DFT results

Q: What does PBE+D3(BJ) give for GeC [P63/mmc]?
A: The crystallographic density Dx is 3.968 g/cm3, the mean nearest-neighbour distance is 1.864 Å, the lattice parameter along the a axis is 3.229 Å, the cell parameter along the c axis is 7.847 Å and the average distance from the Ge site to its 3 nearest neighbors is 1.864 Å.

Q: What does DFT-PBEsol give for AuInLi6S4 [R-3]?
A: The crystallographic density Dx is 3.701 g/cm3, the mean nearest-neighbour distance is 2.377 Å, the lattice parameter along the a axis is 6.508 Å, the cell parameter along the c axis is 17.67 Å and the average distance from the Li site to its 8 nearest neighbors is 2.790 Å.

Q: What does DFT-PBEsol give for Cu7HgS6Te2 [P3m1]?
A: The crystallographic density Dx is 5.871 g/cm3, the mean nearest-neighbour distance is 2.265 Å, the lattice parameter along the a axis is 3.698 Å, the cell parameter along the c axis is 26.11 Å and the average distance from the Cu site to its 4 nearest neighbors is 2.321 Å.

Q: What does DFT-PBEsol give for Ge4TaW [Cmmm]?
A: The crystallographic density Dx is 11.78 g/cm3, the mean nearest-neighbour distance is 2.714 Å, the lattice parameter along the a axis is 4.717 Å, the lattice parameter b is 8.303 Å, the cell parameter along the c axis is 4.717 Å and the average distance from the Ge site to its 10 nearest neighbors is 2.744 Å.

Task: estimate the DFT-PBEsol result for CdGa2S4 (cadmium thiogallate) [Fd-3m].
Answer: crystallographic density Dx 4.533 g/cm3, mean nearest-neighbour distance 2.464 Å, lattice parameter along the a axis 10.37 Å and average distance from the Ga site to its 6 nearest neighbors 2.461 Å
When CdGa2S4 (defect chalcopyrite, I-4) is measured, the density is 4.03 g/cm³.

Task: estimate the DFT-PBEsol result for Bi2O2S (bismuth oxysulfide) [I4/mmm].
Answer: crystallographic density Dx 9.215 g/cm3, mean nearest-neighbour distance 2.479 Å, lattice parameter along the a axis 3.819 Å, cell parameter along the c axis 11.91 Å and average distance from the S site to its 20 nearest neighbors 3.454 Å

Q: What does DFT-PBE give for InN6Sc3Y2 [C2/m]?
A: The crystallographic density Dx is 5.510 g/cm3, the mean nearest-neighbour distance is 2.279 Å, the lattice parameter along the a axis is 5.772 Å, the lattice parameter b is 9.923 Å, the cell parameter along the c axis is 5.720 Å and the interaxial angle β in the conventional cell is 109.8 °.

Task: estimate the rev-vdW-DF2 result for WBiBr [P-6m2].
Answer: crystallographic density Dx 11.18 g/cm3, mean nearest-neighbour distance 2.803 Å, lattice parameter along the a axis 3.271 Å, cell parameter along the c axis 15.15 Å and average distance from the Bi site to its 3 nearest neighbors 2.913 Å